FeMnV2 (#123), (110)-oriented surface, film thickness 8.0 Å by LDA (remark: doubtful: it includes the strain energy of another functional's geometry) -> γ_surf 3.29 J m⁻²
diaspore (HAlO2), (110)-oriented surface, film thickness 4.1 Å by PBE+D4 (remark: doubtful: it includes the strain energy of another functional's geometry) -> γ_surf 1.42 J m⁻²; vs experiment: HAlO2 (boehmite, Cmcm): mean surface energy 0.5 J/m² (surface enthalpy)